First-principles data

1. ordered WSe1.25Te0.75 (Cm), +1.6% biaxial strain in the (100) plane: PBE+D3(BJ) maximum first-shell bond length around tungsten 2.734 angstrom, out-of-plane strain ε⊥ for the (100) orientation -0.662 %